Simulation summary

AlHf (Cmcm, no. 63), randomly located aluminum vacancy defects (V_Al), 6.2 per 100 lattice sites, or 12% of the Al sites, atoms at rest, averaged over directions
functional: LDA + Kubo-Greenwood on PBEsol geometries
remark: not checked against measurements
ρ_res: 100 μΩ·cm
ratio of residual resistivity ρ0 to defect content: 16 μΩ cm per % of sites